Calculated properties

* intermetallic CaMg6In4 in P-6m2: r2SCAN average DOS within approximately ±0.4 eV of the Fermi level 0.343 states/eV per atom
* platinum zinc antimonide (Pt6ZnSb) in P4/mmm, substitutional Pd impurity at the Pt site (Pd_Pt) (next to 8 Pt, 2 Sb and 2 Zn), 1 in every 24 substituted: PBEsol average DOS within approximately ±0.4 eV of the Fermi level 0.495 states/eV per atom
* HfZrCN in P3m1, (11-20) surface, 6.4 Å film: AM05 work function φ 2.7 eV
* CaClO in C2/m, 2D form, 3-layer slab: r2SCAN+D3(BJ) (remark: doubtful) effective mass of electrons 0.86 m_0
* ordered BaMg2In0.5Ga1.5 in P-4m2, substitutional Cd impurity at the Mg site (Cd_Mg) (site 2 of 3), 1 in every 16 substituted: r2SCAN+SOC average DOS within approximately ±0.4 eV of the Fermi level 0.577 states/eV per atom
* tantalum telluride (Ta3Te4) in P63/m: optB88-vdW average DOS within approximately ±0.4 eV of the Fermi level 0.432 states/eV per atom
* intermetallic Hf3MnIr2 in P4/mmm, (110) facet, film thickness 9.2 Å: mBEEF net magnetic moment μ 0.3 μB per atom
* copper vanadium sulfide (Cu2VS4) in P-42m: LDA (remark: without LO-TO splitting) maximum zone-center phonon frequency (no LO-TO splitting) 479 cm^-1